Calculated properties

rhombohedral Sc4Pd2ZnIn (space group R-3m); r2SCAN; elastic constant (C11) 151 GPa; elastic constant (C12) 78.2 GPa; elastic constant (C13) 64.8 GPa; elastic constant (C33) 158 GPa; elastic constant (C44) 29.7 GPa; elastic constant (C14) -10.1 GPa
Ba3Sr3Ca2 (space group Immm); r2SCAN; elastic constant (C11) 12.9 GPa; elastic constant (C12) 9.9 GPa; elastic constant (C13) 10.5 GPa; elastic constant (C22) 13.1 GPa; elastic constant (C23) 10.3 GPa; elastic constant (C33) 13.7 GPa
Pd6CuZn (space group P4/mmm); r2SCAN; elastic constant (C11) 205 GPa; elastic constant (C12) 155 GPa; elastic constant (C13) 162 GPa; elastic constant (C33) 205 GPa; elastic constant (C44) 69.0 GPa; elastic constant (C66) 61.4 GPa
monoclinic Hf2Zr3Co2 (space group C2/m); r2SCAN; elastic constant (C44) 31.3 GPa; elastic constant (C55) 22.4 GPa; elastic constant (C66) 61.1 GPa; elastic constant (C15) 1.7 GPa; elastic constant (C25) 9.9 GPa; elastic constant (C35) 2.3 GPa
triclinic CaV2F12 (space group P-1); r²SCAN+rVV10; elastic constant (C45) 4.1 GPa; elastic constant (C46) 0.6 GPa; elastic constant (C56) -4.0 GPa
monoclinic Ba2CaGa2As4 (space group C2/m); r²SCAN+rVV10; elastic constant (C44) 20.1 GPa; elastic constant (C55) 24.9 GPa; elastic constant (C66) 30.5 GPa; elastic constant (C15) 1.2 GPa; elastic constant (C25) -1.7 GPa; elastic constant (C35) 6.4 GPa
hexagonal Sr5Bi3 (space group P6_3/mcm); r²SCAN+rVV10; elastic constant (C11) 77.6 GPa; elastic constant (C12) 19.3 GPa; elastic constant (C13) 14.2 GPa; elastic constant (C33) 42.3 GPa; elastic constant (C44) 17.4 GPa
Li3RhH4 (space group Cmcm); r2SCAN; elastic constant (C44) 19.2 GPa; elastic constant (C55) 22.6 GPa; elastic constant (C66) 30.8 GPa
triclinic C18H15AgN4O4 (space group P-1); r²SCAN+rVV10; elastic constant (C45) -2.1 GPa; elastic constant (C46) 2.9 GPa; elastic constant (C56) -3.1 GPa
monoclinic Sr3Ag2Zn2 (space group C2/m); r2SCAN; elastic constant (C46) 0.1 GPa
monoclinic Cu2TeS3 (space group Cc); r2SCAN; elastic constant (C11) 103 GPa; elastic constant (C12) 42.0 GPa; elastic constant (C13) 26.7 GPa; elastic constant (C22) 103 GPa; elastic constant (C23) 32.9 GPa; elastic constant (C33) 90.7 GPa
monoclinic Na2Lu2B2TeO10 (space group P2_1/c); r2SCAN; elastic constant (C11) 186 GPa; elastic constant (C12) 88.5 GPa; elastic constant (C13) 65.3 GPa; elastic constant (C22) 199 GPa; elastic constant (C23) 68.9 GPa; elastic constant (C33) 212 GPa
monoclinic PtGeSe4 (space group C2/m); r²SCAN+rVV10; elastic constant (C46) -6.8 GPa
RbSc(SeO3)(SeO4) (space group R-3m); r2SCAN; elastic constant (C11) 122 GPa; elastic constant (C12) 44.5 GPa; elastic constant (C13) 12.2 GPa; elastic constant (C33) 22.2 GPa; elastic constant (C44) 6.9 GPa; elastic constant (C14) 0.0 GPa
Sr2PdAu (space group P21/m); r2SCAN; elastic constant (C11) 67.2 GPa; elastic constant (C12) 35.1 GPa; elastic constant (C13) 26.2 GPa; elastic constant (C22) 68.1 GPa; elastic constant (C23) 33.8 GPa; elastic constant (C33) 62.9 GPa
orthorhombic W3FeB3 (space group Cmcm); r2SCAN; elastic constant (C44) 198 GPa; elastic constant (C55) 254 GPa; elastic constant (C66) 258 GPa